[PBEsol+D3] Na₃Cl₂Br (space group P-6m2), (11-20)-oriented surface, 6.0 Å thin film: EA = 1.6 eV